Computed values

abstraction TaI5(g) + CH3(g) → TaI4(g) + CH3I(g); ωB97M-V//ωB97X-D3(BJ) (remark: this method missed its lab check on activation energies; strong spin-orbit coupling is left out); activation enthalpy at 298 K (from separated reactants, doublet path): 8.2 kJ/mol
aqueous cleavage of the Si-N bond of Si(NH2)2F-NHSiH3 (a cluster model of silicon nitride) by acetic acid, 1 M etchant, 3 more waters treated explicitly, associative channel; LC-ωPBE-D3(BJ)/SMD//B3LYP-D4 (remark: this method missed its lab check; in ωB97M-V/SMD it lies below a neighboring minimum, so is no barrier from that side); Gibbs energy of the second transition state relative to the separated reactants (H transfer, 25 °C): -7.6 kJ/mol; Gibbs energy of the fifth transition state relative to the separated reactants (H transfer, 25 °C): -17.3 kJ/mol
gaseous AlCl2(dmp), name: dichloro(3-dimethylaminopropyl)aluminium; ωB97X-D3(BJ); zero-point energy: 4.745 eV
silicon dangling bond with two Si neighbors and one O neighbor, near the interface of a HfO2/SiO2 bilayer on Si(001), 0.5 Å into the Si from interface 4, the lower (001) face of Si against SiO2, total charge 0, reaction: Si• + H2O → Si-OH + H; HISS (remark: one path at one site in one model; the molecule starts bonded to another atom; the released atom ends up bonded, not free; not checked against measurements); energy of the initial state relative to the neutral dangling bond alone and H2O in the gas: -1.27 eV
C2H5* dissociation to CH3CH* + H* at the (10-11) surface of ruthenium; harmonic transition-state theory on optB88-vdW//rev-vdW-DF2 (remark: the same calculation in rev-vdW-DF2 missed its lab check on barriers); log10 of the forward rate constant in s⁻¹ (200 °C): 10.8; log10 of the forward rate constant in s⁻¹ (300 °C): 11.2; log10 of the forward rate constant in s⁻¹ (400 °C): 11.5; log10 of the backward rate constant in s⁻¹ (300 °C, per site at unit coverages): 6.2
clean Si(001)-(2×1) with a top layer of Ge, reaction In (second layer) + Ge (top layer) → In (top layer) + Ge (second layer) (direct exchange between the top two layers; the two bonded atoms swap places directly, with no adatom or vacancy to help), 2.36 nm² supercell; HSE06-D3(BJ)//r2SCAN+rVV10 (remark: not checked against measurements; its electronic state is in doubt); reverse barrier: 1.52 eV
bare (110) face of molybdenum, reaction TaCl5 → TaCl2* + Cl* + Cl* + Cl* (in which further bonds part too), surface cell area 1.12 nm²; optB88-vdW//r2SCAN+rVV10 (remark: not checked against measurements; other bonds change too); reaction energy (from the separated reactants to the adsorbed products, with the surface annealed): -4.92 eV
freestanding WSe2 monolayer with adsorbed AlCl3, undissociated, 0.66 molecules/nm²; r2SCAN+rVV10; net Bader charge on the adsorbate: -0.03 e; vacuum level shift on adsorption: 0.65 eV
neutral Ti atom interacting with a neutral Hg atom in vacuum, lowest potential curve found, separated-atom asymptote set to zero; scalar-relativistic PBE0 (remark: not checked against measurements); interaction energy (0.7 Å apart): 738.6 eV; interaction energy (0.8 Å apart): 436.0 eV; interaction energy (0.9 Å apart): 268.0 eV; interaction energy (1 Å apart): 170.1 eV; interaction energy (1.1 Å apart): 110.4 eV; interaction energy (1.2 Å apart): 72.89 eV
SiC (carborundum) [P63mc, no. 186], (4,4) quadruple Shockley-type stacking fault on (0001), 4H polytype, Zhdanov notation read towards the Si face; LDA on r2SCAN geometries; step in an electron's potential energy across the fault (going towards the cation face): -0.250 eV
the gas-phase abstraction SiH3N(CH3)2 + OH → SiH2N(CH3)2 + H2O; ωB97M-V//ωB97X-D3(BJ); Eckart tunneling factor at the highest transition state (100 °C): 1; Eckart tunneling factor at the highest transition state (200 °C): 1; Eckart tunneling factor at the highest transition state (300 °C): 1; Eckart tunneling factor at the highest transition state (400 °C): 1
aqueous oxidation of the Si-H bond of Si(OH)-H on an edge of a ten-atom cage cut from silicon and capped with H, as on a (100) face (a cluster model of silicon) by HO2⁻, microsolvated by 3 additional H2O, c(etchant) = 1 mol/L, oxidation in multiple steps; r2SCAN-D4/SMD//B3LYP-D4 (remark: this method missed its lab check); Gibbs energy of the reactant complex relative to the separated reactants (25 °C): -19.6 kJ/mol; Gibbs energy of the first transition state relative to the separated reactants (Si-O forms, 25 °C): 19.7 kJ/mol; Gibbs energy of the intermediate relative to the separated reactants (adduct, 25 °C): -4.4 kJ/mol; Gibbs energy of the second transition state relative to the separated reactants (H-O forms, Si-H breaks, O-O breaks and H transfer, 25 °C): 2.0 kJ/mol; Gibbs energy of the product complex relative to the separated reactants (25 °C): -451.3 kJ/mol
clean Si(001)-2×1 with rebonded SB steps, reaction SiH3CH3(g) → SiH2CH3* + H* (dissociative adsorption) at two neighbouring rebonded atoms at a step's foot (bare Si and bare Si), 4.73 nm² cell; r2SCAN+rVV10 (remark: a structure isn't fully relaxed; the steps were kept buckled, though a level form with spins is lower in some methods); length of the new Si-Si bond in the product: 2.35 Å; length of the new H-Si bond in the product: 1.49 Å
ionizing collision of an electron with a free SeHI molecule producing SeI + H⁺ + 2e; r2SCAN-D4//ωB97X-D3(BJ) (remark: not checked against measurements); thermochemical threshold energy at 0 K: 16.45 eV
the reaction Al(CH3CH(CH2)CH3)2(Cp)* → Al(CH3CH(CH2)CH3)2* + (Cp)* on Al-terminated Al3Ti(110); harmonic transition-state theory on optB88-vdW//rev-vdW-DF2 (remark: the same calculation in rev-vdW-DF2 missed its lab check on barriers); log10 of the forward rate constant in s⁻¹ (200 °C): 10.7; log10 of the forward rate constant in s⁻¹ (300 °C): 11.0; log10 of the forward rate constant in s⁻¹ (400 °C): 11.2; log10 of the backward rate constant in s⁻¹ (300 °C, per site at unit coverages): 4.3; log10 of the reaction probability per collision from the gas (300 °C): -0.1
Ni(CH2CHCH2)2* → Ni(CH2CHCH2)(CH2CHCH)* + H* on Al/Ni-terminated NiAl(110); optB88-vdW//rev-vdW-DF2 (remark: the same calculation in rev-vdW-DF2 missed its lab check); activation barrier from the adsorbed reactant: 0.77 eV; energy of the transition state relative to the gas-phase reactant: -0.22 eV
aluminum at the coincidence-lattice interface between Mo(110) and bcc Ta(110), 1 solute per 0.63 nm², 9:8 surface unit cell match, twist angle 19.5°, Ta strain 1.1% and 1.1%; DFT (r2SCAN) (remark: not checked against measurements; an idealized interface, with no sites tried inside the Ta; an atom of the conductor has entered the other material); segregation energy from a substitutional site in bulk Mo (negative if bound) (most stable site): 0.04 eV
the gas-phase reaction SiI3OC(CH3)(CHC(CH3)(O)) → SiIOC(CH3)(CHC(CH3)(O)) + I2; r2SCAN+rVV10//PBE0-D3(BJ) (remark: not checked against measurements); reaction enthalpy at 298 K: 199.3 kJ/mol
a-SiO2 slab with 4.1 surface OH per nm², tricarbonyl(trimethylenemethane)ruthenium adsorbed on a full inhibitor layer of 2,2,6,6-tetramethyl-3,5-heptanedione (enol) (bound by Hthd + OH* → C11H19O2* + H2O; 1.4 per nm²), 1.45 nm² supercell, gas pressure 10 Pa; transition-state theory on rev-vdW-DF2//r2SCAN+rVV10 (remark: not checked against measurements; one patch of a glass that a learned potential made; the reference layer relaxed to a lower form; the slab has a lower form; with estimated vibrations); log10 of the equilibrium fractional coverage by the intact molecule, ignoring reactions (250 °C): -9.7
gaseous NSi2H6, name: disilylaminyl radical; PBE0-D3(BJ)//ωB97X-D3(BJ) (remark: not checked against measurements); vertical ionization energy: 9.59 eV; adiabatic ionization energy (the cation is rearranged): 5.86 eV; vertical electron affinity: 2.31 eV; anion vertical detachment energy: 3.27 eV
Gd,F-codoped monoclinic Hf0.5Zr0.5O2 (P21/c) with Gd on 3.12% of cation sites and F on 1.56% of anion sites, fully relaxed, single Zr16Hf15GdO63F SQS; DFT (PBEsol) (remark: not checked against measurements); energy relative to the polar Pca21 phase: -52.4 meV per formula unit
monoclinic gallium sesquioxide, S interstitial (S_i), in the lowest-energy configuration along its migration path; hybrid DFT (HSE06) (remark: a rival form or path lies close; not checked against measurements); relaxation volume (charge 0): 19.9 Å³
β-Si3N4(0001) (θ_F = 6.0 nm⁻², θ_NH = 6.0 nm⁻²), ligand transfer F* + HCl → Cl* + HF, which hands Cl to a top Si atom (originally bonded to 3 N and 1 F), 1.50 nm² supercell; transition-state theory on ωB97M-V//r2SCAN+rVV10 (remark: r2SCAN+rVV10 missed its lab check on barriers); log10 of the rate of crossing the barrier in s⁻¹ (from the gas at 1 Torr, per free site, 150 °C): -21.5; log10 of the rate of crossing the barrier in s⁻¹ (from the gas at 1 Torr, per free site, 250 °C): -16.9; log10 of the rate of crossing the barrier in s⁻¹ (from the gas at 1 Torr, per free site, 350 °C): -13.8; log10 of the rate constant of crossing the barrier in s⁻¹ (from the adsorbed state, 150 °C): -14.9; log10 of the rate constant of crossing the barrier in s⁻¹ (from the adsorbed state, 250 °C): -9.8; log10 of the rate constant of crossing the barrier in s⁻¹ (from the adsorbed state, 350 °C): -6.4
wurtzite AlN doped with Hf (18.8% of cation sites), charge-compensated by cation vacancies (6.25% of cation sites), single-domain, fully relaxed Al36Hf9N48 supercell, one special quasi-random structure; DFT-LDA (remark: not checked against measurements); elastic constant C11: 302 GPa; elastic constant C12: 136 GPa; elastic constant C13: 116 GPa; elastic constant C33: 216 GPa; elastic constant C44: 92 GPa